compound & space group & case & theory & remark & result \\
\hline
Σ5 (310)[001] symmetric tilt grain boundary of face-centred cubic copper & - & pulled along its normal at 0 K with the lateral lattice held, 40-site bicrystal 3.6 Å across at its narrowest with boundaries 12 Å apart, 520 eV cutoff & DFT-r2SCAN & not checked against measurements; usually a few % past an instability & ideal tensile strength σ_max (peak normal stress) 17.6 GPa \\
hydroxylated (101) face of α-cristobalite SiO₂ with 4.9 OH nm⁻² present as single silanols & - & band of the skeletal bend at N bonded to two C, Hf and Mg (mixed with the Hf-N stretch of N bonded to two C, Hf and Mg; one mode per cell) at the reacting site after the step Mg-O-H* + Hf(NMe2)4 → Mg-O-Hf(NMe2)3* + HNMe2 (earlier: MgCp2 binds at O-H and loses Cp as CpH, then H2O replaces the grafted group's Cp with OH, releasing CpH), 1.6 nm² cell & r²SCAN+rVV10 & such values missed their lab check in r2SCAN+rVV10; the product may have lower forms & harmonic frequency 496 cm⁻¹; harmonic vibrational frequency upon H-to-D isotopic substitution 441 cm⁻¹ \\
baddeleyite (ZrO₂) & - & La-for-Zr substitution paired with a Si-for-Zr substitution, charge 0, spin 1/2, about C1 symmetry, nucleus: La with 8 O at 2.22 to 2.94 Å, part of the defect, 4.59 Å from the atom with the most spin & DFT-HSE06 & a lower, rearranged state exists & spin density integrated over the atom's Voronoi cell 0.008 electrons; s-orbital spin population in the atom's PAW sphere 0.001 electrons; spin-up minus spin-down p occupation in the atom's PAW sphere 0.004 electrons; integrated d spin density inside the atomic PAW sphere 0.002 electrons; atomic f spin population ρ_f (PAW sphere) 0.001 electrons \\
GaP (F-43m) at a substitutional Sn doping level of 3.9×10²⁰ cm⁻³ (Ga-site dopant fraction x = 1.56%) & - & periodic array of neutral dopants, at the undoped r2SCAN lattice, no spin-orbit coupling & TASK on r²SCAN geometries & not checked against measurements; its carriers are neither clearly free nor bound & dopant-induced VB edge shift (host-core reference) -0.015 eV; valence-band-edge spectral weight after doping 100 %; proportion of the VBM wavefunction residing on Sn 0.3 % \\
non-crystalline In-Ga oxide of metal composition In:Ga = 2:1 & - & O atom (bonded to 3 In and 1 Ga at 2.08 to 2.27 Å), defect-free, quenched sample 6 & DFT-r2SCAN & such values missed their lab check; a learned potential made the glass & ¹⁷O QCC (C_Q) 2.20 MHz; quadrupole asymmetry parameter η 0.78 \\
cyclo[C(CH₃)CH₂CH₂CH₂CH₂](ads) on HfN(100), Hf/N-terminated & - & - & rev-vdW-DF2 & - & Bader charge on the adsorbate (net) -0.71 e; work function change upon adsorption at one adsorbate per 1.03 nm² 0.15 eV; highest adsorbate normal-mode frequency (harmonic approximation) 2988 cm⁻¹ \\
[Ti(C₅H₇O₂)(OH)(H₂O)₃]²⁺ + C₅H₈O₂ = [Ti(C₅H₇O₂)₂(H₂O)₂]²⁺ + 2 H₂O (aqueous) & - & ligand, in any protonation state: acetylacetonate & ωB97M-V/C-PCM//B3LYP-D4 with no outer waters & not checked against measurements, and ωB97M-V/SMD's mean absolute error on binding constants is 9.3 log units & log K_eq at 25 °C 1.7 \\
GaF₃(011̄2) + 1 GaF₃ unit & - & reaction Ga* + 3 F* + TMEDA(g) → GaF3(TMEDA)(g) (TMEDA = tetramethylethylenediamine) at the added Ga atom (originally bonded to 6 F), 2.01 nm² cell & rev-vdW-DF2//r²SCAN+rVV10 & not checked against measurements & overall reaction energy per atom removed 0.13 eV \\
hydroxyl-terminated bixbyite In₂O₃(111) with 3.4 bridging OH groups per square nanometer & - & Cl atom (in Cl3Hf; bonded to Hf; accepting an H bond from O; one of 2 alike) of reacted HfCl4 (split into Cl3Hf (on In and O) and Cl (on In)), coverage 0.56 per nm² & r²SCAN ΔSCF on r²SCAN+rVV10 geometries & not checked against measurements; other products may be lower & Cl 2p3/2 binding energy minus that of Cl bonded to Hf in gaseous HfCl₄ -3.44 eV; initial-state contribution to the chlorine 2p3/2 chemical shift from chlorine bonded to hafnium in HfCl₄ vapour -2.26 eV; final-state contribution to the Cl 2p3/2 core-level shift relative to Cl bonded to Hf in gas-phase HfCl₄ -1.18 eV \\
wurtzite GaN & P63mc & Ca on Ga's site next to Si on Ga's site, charge +1, spin 1/2, about C1 symmetry, nucleus: Ga with 4 N at 1.92 to 1.96 Å, 1.96 Å from the atom with the most spin & r²SCAN on HSE06 geometries & the isotropic part lacks core polarization; in a test radical the isotropic part was over 25% off the all-electron value & isotropic hyperfine parameter a(⁶⁹Ga) -91.7 MHz; Ga-69 dipolar hyperfine constant A_dip (A∥ = A_iso + 2A_dip) 2.25 MHz \\
gaseous tert-butanol (tBuOH) & - & C atom (bonded to O and 3 C), isolated molecule & CCSD(T) with a fixed core hole on r²SCAN+rVV10 geometries & - & ΔBE(C 1s) vs. gas-phase CH₄ (reference C bonded to 4 H) 1.27 eV \\
a free-standing (110) film of 4 cation layers cut from rutile (P42/mnm) SnO2 & - & 2×1 cell, with 1 × (O replaced by 2 F) on each face per 43 Å² cell & r²SCAN+rVV10 & not checked against measurements & ⟨d_bond⟩ in cation layer 1 from the surface (both faces averaged) 2.048 Å; ⟨d_bond⟩ in cation layer 2 from the surface (both faces averaged) 2.061 Å \\
α-Al₂O₃(0001) (hydroxylated, bridging OH: 15.3 nm⁻²) & - & band of the bend of OH bonded to two Al and Ti (mixed with the bend of OH bonded to two Al; the highest in wavenumber of 4 such; one mode per cell) at the reacting site after the step O-SiMe3* + TiCl4 → O-TiCl3* + SiMe3Cl (earlier: SiMe3(NMe2) binds at O-H and loses NMe2 as HNMe2), 1.4 nm² cell & DFT-PBEsol & not checked against measurements; the product may have lower forms; rough, from few k-points & sum of the two in-plane components of the infrared intensity per cell 300 km/mol \\
gaseous AlMe2(NH2) & - & name: amidodimethylaluminium & binary-encounter-Bethe (BEB) theory on G0W0 levels//ωB97X-D3(BJ) & not checked against measurements & total electron ionization cross section at 10 eV 0.0210 Å²; total electron ionization cross section at 12 eV 0.584 Å²; total electron ionization cross section at 15 eV 1.98 Å²; total electron ionization cross section at 20 eV 5.03 Å²; total electron ionization cross section at 30 eV 9.10 Å²; total electron ionization cross section at 50 eV 12.1 Å² \\
bimolecular gas-phase exchange InH₂Cl + SiH₄ → InH₃ + SiH₃Cl & - & - & transition-state theory with Eckart tunneling on ωB97M-V//ωB97X-D3(BJ) & not checked against measurements & log10 of the per-collision reaction probability at 100 °C in the high-pressure limit -14.8; log10 of the per-collision reaction probability at 200 °C in the high-pressure limit -12.4; log10 of the per-collision reaction probability at 300 °C in the high-pressure limit -10.8; log10 of the per-collision reaction probability at 400 °C in the high-pressure limit -9.6 \\
reaction HI* → H* + I* on Al/Cu-terminated θ-CuAl2(101) & - & - & RPBE//rev-vdW-DF2 & not checked against measurements & energy of reaction with all species adsorbed separately -1.61 eV \\
otherwise hydrogen-covered silicon (110) surface & - & reaction SiH3Cl(g) → SiH2Cl* + H* (dissociative adsorption) at two top atoms that face each other across a trough (bare Si and bare Si), 1.25 nm² cell & rev-vdW-DF2//r²SCAN+rVV10 & not checked against measurements & adsorption energy before reaction (negative if bound) -0.25 eV; E_rxn (product vs. separated reactants) -2.41 eV \\
Ga₂O₃ in the amorphous phase & - & Ga atom (neighbours O at 1.86, 1.99, 2.02 and 2.03 Å; nearest metal Ga at 2.92 Å; 1.67 Å from the defect) with the most spin in its sphere at an O vacancy holding one H (charge 0; as H on metal; the missing O was bonded to 3 Ga; nearest metals Ga at 1.5 Å, Ga at 1.7 Å, Ga at 2.7 Å, Ga at 2.8 Å and Ga at 3.4 Å) & DFT-r2SCAN & not checked against measurements; a learned potential made the glass; this method's Ga and In couplings were 30 to 70% too small in two measured radicals; the isotropic part lacks core polarization; this form is never the stable one in HSE06 & ⁶⁹Ga isotropic hyperfine coupling constant 2475 MHz; principal value of A(⁶⁹Ga) with the smallest magnitude 2408 MHz; gallium-69 principal hyperfine parameter A of intermediate magnitude 2409 MHz; largest-magnitude principal value of the ⁶⁹Ga hyperfine tensor 2608 MHz \\
bare InP(110) & - & etch step *PH2 + *PH → *P + PH3(g) (PH3 forming from PH2 and a neighbouring PH; once the site has reacted with 3 HF), 1.47 nm² cell & r²SCAN+rVV10 & not checked against measurements; a higher saddle may lie on the way; the initial surface may have a lower form; the reference surface relaxed to a lower form; the saddle covers only a later part of the step; the saddle covers only part of the step & reverse barrier from the adsorbed products 0.40 eV \\
CoSi2 & Fm-3m & cleavage through a sheet of Ge on Si sites in the (111) plane, fluorite-type structure, 2.05 Ge per nm² or 1 per 4 primitive cells of the plane, neutral cell, cut between atomic planes 1.53 Å apart, with Si outermost on both sides & RPBE on rescaled r²SCAN geometries & not checked against measurements & change in rigid work of separation per Ge atom relative to the pure crystal -0.76 eV; critical stress σ_c for rigid cleavage, estimated at the r²SCAN peak-stress opening 23.1 GPa; peak traction change Δσ_max/σ_max,0 relative to the pure crystal (estimated at the r²SCAN peak opening) -8.4 % \\
Al & Fm-3m & randomly placed Ru atoms on Al sites, 5.8 per 100 lattice sites & DFT-PBEsol & - & volumetric mass density 3.31 g/cm3; volume change relative to the perfect crystal with the same number of lattice sites (uncertainty at least 0.5 percentage points) -3.2 % \\
La₂Si₂O₇ glass & - & reaction La-O + NH3 → La-NH2 + H-O of one molecule with one La-O bond, at one 2.64 Å bond picked as typical, with the attacked La bonded to 8 O, and the leaving O to 1 Si and 3 La at angles of 94°, 98° and 113° to the bond, in the product & r²SCAN+rVV10 & a learned potential made the glass; other bonds change too; the attacked bond doesn't fully break & distance between the attacked La and the leaving O 2.74 Å; La–N distance (attacked atom to the molecule's N) 2.46 Å; r(N_mol···H_transferred) 3.72 Å; interatomic distance between the departing O and the migrating H 1.05 Å \\
non-polar Pbcn phase of Hf₀.₅Zr₀.₅O₂ with 6.25% of the cations replaced by Al and 6.25% by Ta & - & clamped to the polar phase's (001) plane at -2% biaxial strain, in its own lowest orientation, one quasi-random Hf14Zr14Al2Ta2O64 cell & r²SCAN+rVV10 & not checked against measurements & energy relative to the polar orthorhombic Pca2_1 film 9.8 meV per formula unit \\
RuO₄ adsorbed on the Ru/Si-terminated (110) facet of RuSi with CsCl-type structure at an H precoverage of 12.3 per nm² & - & 0.97 nm² cell & r²SCAN+rVV10//rev-vdW-DF2 & the same calculation in rev-vdW-DF2 missed its lab check on clean surfaces; the surface itself rearranges; the layer rearranges into a higher form than its reference, and a lower one may exist; an adsorbed state may be short-lived & adsorption energy, with more negative values meaning stronger binding -5.49 eV; ΔE_ads relative to the clean surface (positive = weaker adsorption) -0.05 eV \\